Calculated properties

compound; system; method; remark; result
hydroxylated ZrO2(-111) in the monoclinic phase, with 4.5 bridging OH/nm²; "reaction MoCl5 → MoCl4* + Cl* at a full inhibitor layer of ethanol (bound by EtOH + OH* → C2H5O* + H2O; 4.5 per nm²), less one molecule per cell,, in-plane cell area 1.33 nm²"; r2SCAN+rVV10; "not checked against measurements; in the adsorbed product the ligand only bridges to the surface; other bonds change too"; reaction energy from the separated reactants to the adsorbed products -2.75 eV
bare TiN(100); "reaction MoCl5 → MoCl4* + Cl* at a full inhibitor layer of acetone (bound by acetone → C3H5O* + ½ H2; 3.4 per nm²), 1.78 nm² cell"; rev-vdW-DF2//r2SCAN+rVV10; not checked against measurements; reaction energy from the separated reactants to the adsorbed products -2.95 eV
AlN(0001), with NH2 on three in four of the top Al atoms and NH3 on the rest, carrying the product of RuCpEt(CO)2 → Ru(C5H5)Et(CO)* + CO; reaction Ru(C5H5)Et(CO)* + H2 → RuHEt(CO)* + CpH, in-plane cell area 1.00 nm²; HSE06-D3(BJ)//r2SCAN+rVV10; "not checked against measurements; other bonds change too; the polar slab has an unscreened field; the precursor's own reaction is doubtful"; "reaction energy from the separated reactants to the adsorbed products 0.32 eV; desorption energy of the gaseous by-product 0.78 eV"
bare cubic TaN(100), distorted; reaction Mo(C6H6)2 → Mo(C6H6)* + C6H6*, 1.54 nm² cell; optB88-vdW//r2SCAN+rVV10; "not checked against measurements; a structure isn't fully relaxed; its electronic state is in doubt; the ideal slab's distortion is peculiar to this cell"; reaction energy from the separated reactants to the adsorbed products -3.78 eV